At the PBEsol level, sulfur interstitial at a screw dislocation with Burgers vector b = 1/2⟨111⟩ in cubic Ta [#229] (Burgers vector b = 1/2⟨111⟩, ξ = ⟨111⟩, linear defect density of 1 per 8.5 Å) shows a d_NN(S) in the bulk of 2.22 Å and a Lowdin charge of S, bulk of 0.30 e.